{"compound": "dissociation of adsorbed CFO into adsorbed CO and F on Ru(0001)", "method": "optB88-vdW//rev-vdW-DF2", "remark": "the same calculation in rev-vdW-DF2 missed its lab check", "barrier height from the adsorbed reactant to the transition state [eV]": 0.31}
{"compound": "reaction Ta(N(CH3)2)3(NH)* → Ta(N(CH3)2)3N* + H* on N-terminated ε-TaN(10-11)", "method": "r2SCAN+rVV10//rev-vdW-DF2", "remark": "the same calculation in rev-vdW-DF2 missed its lab check", "barrier height from the adsorbed reactant to the transition state [eV]": 1.28}
{"compound": "dissociation of adsorbed CH2C(O)CHC(CH)O into adsorbed CH2C(O)CHC(C)O and H on Mo(111)", "method": "rev-vdW-DF2", "remark": "this method missed its lab check", "barrier height from the adsorbed reactant to the transition state [eV]": 0.28}
{"compound": "dissociation of adsorbed AlI3 into adsorbed AlI2 and I on Cu(111)", "method": "r2SCAN+rVV10//rev-vdW-DF2", "remark": "the same calculation in rev-vdW-DF2 missed its lab check; it probably has a faster way to split", "barrier height from the adsorbed reactant to the transition state [eV]": 0.09, "saddle-point energy with respect to the gaseous reactant [eV]": -2.80}